Within rev-vdW-DF2, the reaction Mo((CH3)3CN)(NH)* → Mo((CH3)3CN)* + NH* on Mo/N-terminated β-Mo2N(001) is found to have a stretched Mo-N bond length in the TS geometry (bond breaking) of 2.77 angstrom, an absolute value of the transition-state imaginary frequency, frozen slab of 203 cm^-1, a net atomic Bader charges summed over the adsorbate in the transition state of -0.98 e and a ZPE difference between transition state and initial state of -0.02 eV.